GGA-PBEsol run on CoPd₃ (space group P6̄m2, #187), 2 GPa finished: DOS(EF) = 1.299 states/eV per atom, spin polarisation in the vicinity of the Fermi level = -32.58 %, highest spin magnetic moment among all atomic sites = 1.994 Bohr magnetons; vs observed: CoPd3 (phase not stated) at ambient pressure: ordered moment 1.92 μB (for Co, neutron diffraction)
GGA-PBEsol run on CoNi3Al4 (space group R3) finished: DOS(EF) = 0.686 states/eV per atom
GGA-PBEsol run on ZrPbS (space group P4/nmm, #129), ε_biax = -1.5% in the (001) plane finished: DOS(EF) = 0.402 states/eV per atom, strain energy per atom = 7.195 meV per atom, ⟨σ∥⟩ (tension positive) = -3.656 GPa
GGA-PBEsol run on Mo₂IrCu (space group Pmm2, #25), 6 GPa finished: DOS(EF) = 0.677 states/eV per atom, Fermi velocity averaged over the Fermi surface = 4.051 10⁵ m/s